Simulation summary

r²SCAN gives glide on (111) with slip vector 1/2[1-10] in InAs (indium arsenide) in F-43m (shuffle set, p = 2×10²⁰ cm⁻³) a magnitude of the slip vector of 4.320 Å.

HSE06 on r2SCAN geometries predicts that an O atom (bonded to 4 In; 3.09 Å from the defect) at an O vacancy holding one H (charge -1; as H on metal; the missing O was bonded to 2 In and 1 Ga; nearest metals Ga at 2.0 Å, In at 2.6 Å, In at 2.9 Å, Ga at 2.9 Å and Zn at 3.3 Å) in amorphous InGaZnO4 with a low mass density of 5.53 g cm⁻³ (remark: such values missed their lab check; a learned potential made the glass; metals trap two of the electrons, and in HSE06 such forms are almost never as stable as charge +1) has a nuclear quadrupole coupling constant C_Q of ¹⁷O of -2.25 MHz.

HSE06-D3(BJ)//r2SCAN+rVV10 predicts that the reaction AsH2* + H* → AsH* + H2(g) (elimination from an adsorbed fragment; the group's H leaves with the other site's H) at neighbouring atoms of two dimers in one row (Si-AsH2 and Si-H) on otherwise H-covered Si(001)-2×1 (2.36 nm² cell) (remark: not checked against measurements) has a reaction energy to infinitely separated products (best site among those sampled) of 1.29 eV.

transition-state theory with Eckart tunneling on ωB97M-V//ωB97X-D3(BJ) predicts that the gas-phase protolysis TiBr4 + HCl → TiBr3Cl + HBr (remark: this method missed its lab check on rates) has a log10 P_rxn (per collision, T = 100 °C, high-pressure limit) of -11.7, a log10 P_rxn (per collision, T = 200 °C, high-pressure limit) of -9.8, a log10 P_rxn (per collision, T = 300 °C, high-pressure limit) of -8.5 and a log10 P_rxn (per collision, T = 400 °C, high-pressure limit) of -7.6.

optB88-vdW//rev-vdW-DF2 gives the elementary step H2* → 2 H* on the Si termination of tetragonal MoSi2(112) at a precoverage of 9.7 H nm⁻² (1.24 nm² of surface per periodic cell) (remark: the same calculation in rev-vdW-DF2 missed its lab check on clean surfaces' barriers; the barrier may be too high, as the path starts above the reactants' lowest state; the surface itself rearranges; the layer rearranges into a higher form than its reference, and a lower one may exist; DFT didn't follow the whole path; it binds differently on the clean surface) a difference in gas-referenced transition-state energy between the covered and clean surfaces (covered − clean) of 0.57 eV.

r2SCAN + Boltzmann transport with a constant mean free path predicts that MgIn3 in Pm-3m (r2SCAN structure) (remark: this method missed its lab check; the mean Hall coefficient's sign depends on the scattering that is assumed; the bands' parts of the mean Hall coefficient nearly cancel, so unequal scattering could change even its sign) has a weak-field ordinary Hall coefficient at 295 K of 0.151 ×10⁻¹⁰ m³/C.

r2SCAN+rVV10 predicts that monoclinic (P21/c) HfO2 with Gd on 6.25% of the cation sites and compensating vacancies on 1.56% of the O sites (clamped to the polar phase's (111) plane at +3% biaxial strain, in its own lowest orientation, one quasi-random Hf30Gd2O63 cell) has an average Bader charge per Gd atom of 2.20 e, an average Bader charge per Hf atom of 2.72 e and an average Bader charge per O atom of -1.36 e.

r2SCAN-D4/SMD//B3LYP-D4 gives the aqueous cleavage of the Si-N bond of Si(NH2)3-NH2 (a cluster model of silicon nitride) by NH2OH (by its O) (with 3 extra explicit water molecules and 1 M etchant, via an associative route) (remark: this method missed its lab check) a ΔG_RC relative to isolated reactants (T = 25 °C) of 6.4 kJ mol⁻¹, a ΔG‡(TS1) vs. separated reactants (Si–O formation, 25 °C) of 51.7 kJ mol⁻¹, a G(adduct intermediate) − G(separated reactants) at 25 °C of -8.2 kJ mol⁻¹, a Gibbs energy of the Si–N cleavage transition state (TS2) at 25 °C measured from the reactants at infinite separation of 0.3 kJ mol⁻¹ and a G(product complex) − G(separated reactants) at 25 °C of -51.0 kJ mol⁻¹.

r2SCAN + SOC + Boltzmann transport with a constant relaxation time predicts that HfTe3 (hafnium tritelluride) in P21/m (r2SCAN cell and atomic positions, with c > a > b) (remark: the same calculation in r2SCAN missed its lab check on Hall coefficients for a constant mean free path; without dispersion, so weakly bound layers or chains may lie too far apart; so anisotropic that a polycrystal's value can lie far from the mean; numerically unsure, as it hardly conducts in one direction) has a directionally averaged low-field Hall coefficient R_0 at T = 295 K of 1.76 ×10⁻¹⁰ m³/C.

transition-state theory on rev-vdW-DF2//r2SCAN+rVV10 (no better than guessing on published processes) gives the initial uptake of RuO4 with no inhibitor on amorphous Si3N4 (4.3 NH2 and 4.3 NH per nm²) relative to amorphous SiO2 (4.1 OH per nm²) (10 Pa precursor partial pressure) (remark: this method missed its lab check on sticking probabilities; first steps on ideal surfaces, not a film's selectivity; one patch of a glass that a learned potential made; the limits are for a further step that takes 1 s or no time; the slab has a lower form; this approach missed its lab check on selectivity) a lower limit of lg(r_Si3N4/r_SiO2) at 150 °C of 2.7, a lower limit of lg(r_Si3N4/r_SiO2) at 250 °C of 1.7, a lower limit of lg(r_Si3N4/r_SiO2) at 350 °C of -0.5, an upper-bound log10 uptake-rate ratio Si3N4/SiO2 at 150 °C of 15.2, an upper-bound log10 uptake-rate ratio Si3N4/SiO2 at 250 °C of 14.1 and an upper-bound log10 uptake-rate ratio Si3N4/SiO2 at 350 °C of 14.2.

LAK predicts that the La_Si substitution in the Mo(110)/amorphous SiO2/Mo(110) sandwich containing 1.8 extra O per nm² (in a-SiO2, 7.2 Å from the outermost atomic plane of the electrode at interface 1, coordinated by 4 O, 8.9×10¹³ cm⁻²) (remark: one site in one model) has a defect-to-electrode electron transfer (Bader charge analysis) of 0.07 and a Bader charge of the La atom of 2.24 e.

transition-state theory on r2SCAN+rVV10 gives the reaction O-H* + MoO2Cl2 → O-MoO2Cl* + HCl at a full inhibitor layer of iodoethane (bound by EtI + H* → C2H5* + HI; 4.5 per nm²) on a-Al2O3 slab with 7.2 surface OH per nm² (surface cell area 1.11 nm², p = 10 Pa) (remark: not checked against measurements; a higher saddle may lie on the way; an unconfirmed saddle; one patch of a glass that a learned potential made; the separated products may be too high; the slab has a lower form; with estimated vibrations) a log10 of the site-normalised net rate (s⁻¹) at 250 °C, parallel reactions not considered of 4.0, a log10 of the site-normalised net rate (s⁻¹) at 400 °C, parallel reactions not considered of 3.1 and a log10 of the site-normalised net rate (s⁻¹) at 550 °C, parallel reactions not considered of 2.4.